Computed values

Cs2W2O7 (P21212)
functional: r2SCAN+U+rVV10
bulk modulus: 60 GPa

Fe12CN2 (C2/c), (010) slab
functional: DFT (r2SCAN)
surface energy: 2.2 J/m2

Zr3AlGe2Si3 (Cmcm), (150) slab
functional: DFT (r2SCAN)
surface energy: 1.8 J/m2

AcMgFe7Sc15S32 (R3m)
functional: DFT (r2SCAN)
volume: 21 Å³/atom

ZnIr2S4 (C2/m), (103) slab
functional: DFT (r2SCAN)
surface energy: 0.6 J/m2

CaHfN2 (P63/mmc)
functional: DFT (r2SCAN)
energy above competing phases: 30 meV/atom

InNbMoO7 (P21/m)
functional: r2SCAN+rVV10
calculated band gap: 2.7 eV

Ni18SiSb17 (P-62m), (10-10) slab
functional: PET-MAD, on structures that it relaxed and DFT didn't
remark: on (10−10), with the saddle 0.15 eV below the gas
barrier to splitting gaseous H2 by a learned potential, which relaxed the structures: 0.00 eV

CsTa4WSi10N20 (Amm2)
functional: DFT (r2SCAN)
volume: 13 Å³/atom

Ti3Cu2Ag (P4/nmm), (001) slab
functional: DFT (r2SCAN)
surface energy: 1.0 J/m2

Y2Ru3Ir (R-3m), (10-17) surface
functional: DFT (r2SCAN)
surface energy: 2.1 J/m2

Nb2WMo2O14 (C2/m)
functional: r2SCAN+rVV10
net magnetic moment: 0.0 μB/atom